Computed values

| Crystal | System | Theory | Remark | Result |
|---|---|---|---|---|
| reaction Rh(MeCp)* + O* → Rh* + cyclo[C(CH3)(O)CHCHCHCH]* on Rh(211) | - | harmonic transition-state theory on r2SCAN+rVV10//rev-vdW-DF2 | the same calculation in rev-vdW-DF2 missed its lab check on barriers; the saddle is only one stage's, and another may be higher; a much lower path may exist; DFT didn't follow the whole path; the slab's lower magnetic state isn't used | log10 of the forward rate constant in s⁻¹ (200 °C, per site at unit coverages) -10.9; log10 of the forward rate constant in s⁻¹ (300 °C, per site at unit coverages) -6.7; log10 of the forward rate constant in s⁻¹ (400 °C, per site at unit coverages) -3.8; log10 of the backward rate constant in s⁻¹ (300 °C, per site at unit coverages) 3.7 |
| *CH$_2$OH → *HCHO + *H on the Al/Sc-terminated Al$_3$Sc(111) facet | - | harmonic transition-state theory on rev-vdW-DF2 | this method missed its lab check on barriers | log10 of the forward rate constant in s⁻¹ (200 °C) 8.2; log10 of the forward rate constant in s⁻¹ (300 °C) 9.0; log10 of the forward rate constant in s⁻¹ (400 °C) 9.5; log10 of the backward rate constant in s⁻¹ (300 °C, per site at unit coverages) -1.5 |
| elementary step MoCl$_4$* + * → MoCl$_3$* + Cl* on Mo(321) | - | harmonic transition-state theory on optB88-vdW//rev-vdW-DF2 | the same calculation in rev-vdW-DF2 missed its lab check on barriers; it probably has a faster way to split; a reactant or product has no intact minimum; further bonds break past the saddle | log10 of the forward rate constant in s⁻¹ (200 °C) 11.7; log10 of the forward rate constant in s⁻¹ (300 °C) 11.8; log10 of the forward rate constant in s⁻¹ (400 °C) 11.9; log10 of the reaction probability per collision from the gas (300 °C) 0.0 |
| reaction W((CH3)3CN)2(N(CH3)2)2* → W((CH3)3CN)2(CH3NCH2)(N(CH3)2)* + H* on Si-terminated tetragonal WSi2(112) | - | harmonic transition-state theory on r2SCAN+rVV10//rev-vdW-DF2 | the same calculation in rev-vdW-DF2 missed its lab check on barriers | log10 of the forward rate constant in s⁻¹ (200 °C) -5.9; log10 of the forward rate constant in s⁻¹ (300 °C) -2.5; log10 of the forward rate constant in s⁻¹ (400 °C) -0.2; log10 of the backward rate constant in s⁻¹ (300 °C, per site at unit coverages) -8.3; log10 of the reaction probability per collision from the gas (300 °C) 0.0 |
| dissociation of adsorbed SiF$_3$I into adsorbed SiF$_2$I and an adsorbed F atom on Si-terminated MnP-type RhSi(011) (axes b < a < c) | - | harmonic transition-state theory on optB88-vdW//rev-vdW-DF2 | the same calculation in rev-vdW-DF2 missed its lab check on barriers; further bonds break past the saddle | log10 of the forward rate constant in s⁻¹ (200 °C) 5.1; log10 of the forward rate constant in s⁻¹ (300 °C) 6.3; log10 of the forward rate constant in s⁻¹ (400 °C) 7.2; log10 of the backward rate constant in s⁻¹ (300 °C, per site at unit coverages) -4.4; log10 of the reaction probability per collision from the gas (300 °C) -5.6 |
| SiH$_2$Cl$_2$(ad) → SiHCl$_2$(ad) + H(ad) on Co/Si-terminated CoSi(100) precovered with 8.5 × 10¹⁴ Cl atoms/cm² | surface cell area 1.17 nm² | harmonic transition-state theory on optB88-vdW//rev-vdW-DF2 | the same calculation in rev-vdW-DF2 missed its lab check on clean surfaces' barriers; the surface itself rearranges; it may split as it lands; getting through the layer probably has a higher barrier | log10 of the forward rate constant in s⁻¹ (200 °C) -2.8; log10 of the forward rate constant in s⁻¹ (300 °C) -0.3; log10 of the forward rate constant in s⁻¹ (400 °C) 1.4 |
| elementary step CH$_3$C(N)NC(CH$_2$)O* + * → CH$_3$C(N)NCCH$_2$* + O* on Cu(111) | - | harmonic transition-state theory on RPBE//rev-vdW-DF2 | - | log10 of the forward rate constant in s⁻¹ (200 °C) -1.9; log10 of the forward rate constant in s⁻¹ (300 °C) 0.8; log10 of the forward rate constant in s⁻¹ (400 °C) 2.7; log10 of the backward rate constant in s⁻¹ (300 °C, per site at unit coverages) 9.6 |
| scission of surface-bound Si(CH$_3$)$_3$ into surface-bound Si(CH$_3$)$_2$ and CH$_3$ on W(110) | - | harmonic transition-state theory on rev-vdW-DF2 | this method missed its lab check on barriers | log10 of the forward rate constant in s⁻¹ (200 °C) 8.3; log10 of the forward rate constant in s⁻¹ (300 °C) 9.2; log10 of the forward rate constant in s⁻¹ (400 °C) 9.8; log10 of the backward rate constant in s⁻¹ (300 °C, per site at unit coverages) 3.9 |
| elementary step CH$_3$N(CH)CH$_2$CN(CH$_2$)CH$_3$* + * → CH$_3$N(CH)CH$_2$CN(CH)CH$_3$* + H* on Co(0001) | - | harmonic transition-state theory on r2SCAN+rVV10//rev-vdW-DF2 | the same calculation in rev-vdW-DF2 missed its lab check on barriers; its magnetic state may differ from rev-vdW-DF2's; the program warned about an electronic state | log10 of the forward rate constant in s⁻¹ (200 °C) 5.9; log10 of the forward rate constant in s⁻¹ (300 °C) 7.2; log10 of the forward rate constant in s⁻¹ (400 °C) 8.1; log10 of the backward rate constant in s⁻¹ (300 °C, per site at unit coverages) 6.7 |
| elementary step CHCHCH(O)CHCCC* + * → CCHCH(O)CHCCC* + H* on Ru(10$\bar{1}$1) | - | harmonic transition-state theory on RPBE//rev-vdW-DF2 | - | log10 of the forward rate constant in s⁻¹ (200 °C) 11.7; log10 of the forward rate constant in s⁻¹ (300 °C) 12.0; log10 of the forward rate constant in s⁻¹ (400 °C) 12.2; log10 of the backward rate constant in s⁻¹ (300 °C, per site at unit coverages) 5.1 |
| dissociation of adsorbed SiBrCl into SiBr* and Cl* on Si-terminated Mo$_3$Si(110) | - | harmonic transition-state theory on optB88-vdW//rev-vdW-DF2 | the same calculation in rev-vdW-DF2 missed its lab check on barriers | log10 of the forward rate constant in s⁻¹ (200 °C) 8.1; log10 of the forward rate constant in s⁻¹ (300 °C) 8.9; log10 of the forward rate constant in s⁻¹ (400 °C) 9.5; log10 of the backward rate constant in s⁻¹ (300 °C, per site at unit coverages) 9.7 |
| rearrangement of Hf(NH)I₃* into Hf(HI)NI₂* on the Hf/N termination of HfN(100) | - | harmonic transition-state theory on rev-vdW-DF2 | this method missed its lab check on barriers; the program warned about an electronic state | log10 of the forward rate constant in s⁻¹ (200 °C) -19.9; log10 of the forward rate constant in s⁻¹ (300 °C) -14.0; log10 of the forward rate constant in s⁻¹ (400 °C) -9.9; log10 of the backward rate constant in s⁻¹ (300 °C) 11.2 |
| dissociation of adsorbed SiH$_3$Br into SiH$_3$* and Br* on Si-terminated TaSi$_2$(10$\bar{1}$2) | - | harmonic transition-state theory on rev-vdW-DF2 | this method missed its lab check on barriers; it probably has a faster way to split | log10 of the forward rate constant in s⁻¹ (200 °C) 9.0; log10 of the forward rate constant in s⁻¹ (300 °C) 9.5; log10 of the forward rate constant in s⁻¹ (400 °C) 9.9; log10 of the backward rate constant in s⁻¹ (300 °C, per site at unit coverages) -0.2; log10 of the reaction probability per collision from the gas (300 °C) -2.9 |
| the reaction CNH* → NH* + C* on Mo/Si-terminated tetragonal MoSi2(110) | - | harmonic transition-state theory on RPBE//rev-vdW-DF2 | - | log10 of the forward rate constant in s⁻¹ (200 °C) -0.1; log10 of the forward rate constant in s⁻¹ (300 °C) 2.2; log10 of the forward rate constant in s⁻¹ (400 °C) 3.9; log10 of the backward rate constant in s⁻¹ (300 °C, per site at unit coverages) -6.2 |
| the reaction SiO* → O* + Si* on Al/Rh-terminated RhAl(110) | - | harmonic transition-state theory on RPBE//rev-vdW-DF2 | - | log10 of the forward rate constant in s⁻¹ (200 °C) 4.6; log10 of the forward rate constant in s⁻¹ (300 °C) 6.0; log10 of the forward rate constant in s⁻¹ (400 °C) 7.1; log10 of the backward rate constant in s⁻¹ (300 °C, per site at unit coverages) 10.6; log10 of the reaction probability per collision from the gas (300 °C) 0.0 |
| splitting of adsorbed CNH$_2$ into adsorbed CNH and one hydrogen adatom on the nitrogen-terminated (10$\bar{1}$1) plane of epsilon-phase TaN | - | harmonic transition-state theory on rev-vdW-DF2 | this method missed its lab check on barriers | log10 of the forward rate constant in s⁻¹ (200 °C) 2.9; log10 of the forward rate constant in s⁻¹ (300 °C) 4.6; log10 of the forward rate constant in s⁻¹ (400 °C) 5.9; log10 of the backward rate constant in s⁻¹ (300 °C, per site at unit coverages) -3.4 |
| conversion of the ring species cyclo[CH$_2$CH$_2$CH$_2$CHCH]* to cyclo[CH$_2$CH$_2$CHCHCH]* with release of H* onto Al/Ir-terminated IrAl(110) | - | harmonic transition-state theory on rev-vdW-DF2 | this method missed its lab check on barriers | log10 of the forward rate constant in s⁻¹ (200 °C) 5.6; log10 of the forward rate constant in s⁻¹ (300 °C) 7.0; log10 of the forward rate constant in s⁻¹ (400 °C) 7.9; log10 of the backward rate constant in s⁻¹ (300 °C, per site at unit coverages) 4.6; log10 of the reaction probability per collision from the gas (300 °C) -0.1 |
| CCCCC* decomposition to CCC* + C2* on an Ni-terminated δ-Ni$_2$Si(100) slab with axes labelled so that b < a < c | - | harmonic transition-state theory on optB88-vdW//rev-vdW-DF2 | the same calculation in rev-vdW-DF2 missed its lab check on barriers; the surface itself rearranges | log10 of the forward rate constant in s⁻¹ (200 °C) -5.3; log10 of the forward rate constant in s⁻¹ (300 °C) -2.3; log10 of the forward rate constant in s⁻¹ (400 °C) -0.1; log10 of the backward rate constant in s⁻¹ (300 °C, per site at unit coverages) 2.2 |
| dissociation of adsorbed AlHI$_2$ into adsorbed AlI$_2$ and an adsorbed H atom on Al-terminated γ-TiAl(110) | - | harmonic transition-state theory on optB88-vdW//rev-vdW-DF2 | the same calculation in rev-vdW-DF2 missed its lab check on barriers | log10 of the forward rate constant in s⁻¹ (200 °C) 11.4; log10 of the forward rate constant in s⁻¹ (300 °C) 11.7; log10 of the forward rate constant in s⁻¹ (400 °C) 11.9; log10 of the backward rate constant in s⁻¹ (300 °C, per site at unit coverages) 7.8; log10 of the reaction probability per collision from the gas (300 °C) 0.0 |
| reaction SiCl* + H* → HCl* + Si* on Si-terminated ZrSi2(021) (axes c < a < b) | - | harmonic transition-state theory on r2SCAN+rVV10//rev-vdW-DF2 | the same calculation in rev-vdW-DF2 missed its lab check on barriers | log10 of the forward rate constant in s⁻¹ (200 °C, per site at unit coverages) -8.2; log10 of the forward rate constant in s⁻¹ (300 °C, per site at unit coverages) -4.5; log10 of the forward rate constant in s⁻¹ (400 °C, per site at unit coverages) -1.9; log10 of the backward rate constant in s⁻¹ (300 °C, per site at unit coverages) 10.4 |
| transfer of one Cl atom from SiCl$_3$N(C(CH$_3$)(NCH(CH$_3$)$_2$))(CH(CH$_3$)$_2$)* to the Si-terminated CoSi$_2$(111) surface, leaving SiCl$_2$N(C(CH$_3$)(NCH(CH$_3$)$_2$))(CH(CH$_3$)$_2$)* | - | harmonic transition-state theory on optB88-vdW//rev-vdW-DF2 | the same calculation in rev-vdW-DF2 missed its lab check on barriers; a lower, chelated state may have been missed | log10 of the forward rate constant in s⁻¹ (200 °C) -0.3; log10 of the forward rate constant in s⁻¹ (300 °C) 1.9; log10 of the forward rate constant in s⁻¹ (400 °C) 3.5 |
| reaction Ti(CH3CH(CH3)O)2(NH)* → Ti(CH3CH(CH3)O)2N* + H* on N/Ti-terminated TiN(100) | - | harmonic transition-state theory on rev-vdW-DF2 | this method missed its lab check on barriers | log10 of the forward rate constant in s⁻¹ (200 °C) 0.2; log10 of the forward rate constant in s⁻¹ (300 °C) 2.2; log10 of the forward rate constant in s⁻¹ (400 °C) 3.7; log10 of the backward rate constant in s⁻¹ (300 °C, per site at unit coverages) 8.4 |
| SiClOH* → SiOH* + Cl* on Ru/Si-terminated RuSi(110) with the CsCl structure | - | harmonic transition-state theory on rev-vdW-DF2 | this method missed its lab check on barriers | log10 of the forward rate constant in s⁻¹ (200 °C) 6.6; log10 of the forward rate constant in s⁻¹ (300 °C) 7.7; log10 of the forward rate constant in s⁻¹ (400 °C) 8.4; log10 of the backward rate constant in s⁻¹ (300 °C, per site at unit coverages) 11.0 |
| reaction between adsorbed Al(CH₃CH(CH₂)CH₃)3F and adsorbed RuF₄ that yields adsorbed Al(CH₃CH(CH₂)CH₃)2F and adsorbed Ru(CH₃CH(CH₂)CH₃)F₄ on the Al-terminated (100) surface of RuAl | - | harmonic transition-state theory on RPBE//rev-vdW-DF2 | the barrier may be too low, as DFT didn't follow the whole path | log10 of the forward rate constant in s⁻¹ (200 °C, per site at unit coverages) -1.2; log10 of the forward rate constant in s⁻¹ (300 °C, per site at unit coverages) 1.1; log10 of the forward rate constant in s⁻¹ (400 °C, per site at unit coverages) 2.8; log10 of the backward rate constant in s⁻¹ (300 °C, per site at unit coverages) 1.3 |